According to r2SCAN meta-GGA, Mg3RhIr2In3 (space group P-62m) has a 5p-projected electron count per In site in the occupied bands of 2.5 and an indium 5p band centre (filled states only, Fermi level at zero) of -3.52 eV.
At the r2SCAN meta-GGA level, Ba5Sb2O10 (space group Cmc21) shows a formation energy per atom of -2.53 eV per atom.
At the r2SCAN meta-GGA level, SrZr(PO4)2 (space group P-3m1) shows an absolute value of the nuclear quadrupole coupling constant of zirconium of 23.5 MHz, a highest ν_NQR(Zr) of 7.05 MHz, a Vzz at the P nucleus of -3.88 ×10²¹ V/m² and a η of the EFG at P of 0.00.
According to r2SCAN+rVV10, KMnThS3 (space group Cmcm) has an atomic volume of 25.2 Å3/atom.
At the r2SCAN shifted to the HSE06 gap + SOC level, Sr3PbH2 (space group Cmcm) shows a zero-frequency electronic refractive index of 3.56, an electronic contribution to the dielectric constant of 12.7, a n(589 nm) of 3.08, a static electronic birefringence of 0.346, an optical birefringence at 589 nm of 0.625 and a photon energy hν at the 1 per micron onset of direct absorption of 0.80 eV.
According to r2SCAN meta-GGA, Y5CN4 (space group R-3m) has an average Bader charge of Y of 1.94 e, an average Bader charge of C of -1.88 e and an average Bader charge of N of -1.96 e.
At the r2SCAN meta-GGA level, Sc3TiPt4 (space group I4/mmm) shows an average Bader charge of Sc of 1.68 e, an average Bader charge of Ti of 1.58 e and an average Bader charge of Pt of -1.65 e.
At the r2SCAN meta-GGA level, SrCu9Ge4 (space group I4/mcm) shows a Vzz at the Sr nucleus of -1.12 ×10²¹ V/m², a η of the EFG at Sr of 0.00, an absolute value of the nuclear quadrupole coupling constant of strontium of 8.24 MHz, a highest ν_NQR(Sr) of 1.37 MHz, a Vzz at the Ge nucleus of 6.07 ×10²¹ V/m² and a η of the EFG at Ge of 0.79.